Computed values

low-density amorphous InGaZnO$_4$ (5.24 g/cm³), O atom (bonded to 2 In and 1 Zn; 3.53 Å from the defect) at an O vacancy holding one H (charge -1; as H on metal; the missing O was bonded to 1 In, 1 Ga and 1 Zn; nearest metals Zn at 1.6 Å, Ga at 2.1 Å, In at 2.7 Å, In at 3.6 Å and In at 3.7 Å)
functional: LAK on r2SCAN geometries
remark: such values missed their lab check; a learned potential made the glass; metals trap two of the electrons, and in HSE06 such forms are almost never as stable as charge +1; includes a lasting rearrangement of the glass
C_Q(¹⁷O): 4.20 MHz

a-SiO$_2$ (4.1 OH/nm²), reaction O-[C4H12NSi]* + AlMe2(OiPr) → O-AlMe(OiPr)* + [C4H12NSi]Me (AlMe2(OiPr) = isopropoxodimethylaluminium) at a full inhibitor layer of bis(dimethylamino)dimethylsilane (bound by SiMe2(NMe2)2 + H* → SiC4H12N* + C2H7N; 2.1 per nm²), less one molecule per cell,, 1.45 nm² surface unit cell
functional: r2SCAN+rVV10
remark: one patch of a glass that a learned potential made; the reference layer relaxed to a lower form; the slab has a lower form
Si–C distance between the reacting atoms in the transition state: 2.13 Å
Al–O distance between the reacting atoms in the transition state: 1.91 Å
Si–O distance between the reacting atoms in the transition state: 1.93 Å
Al–C distance between the reacting atoms in the transition state: 2.28 Å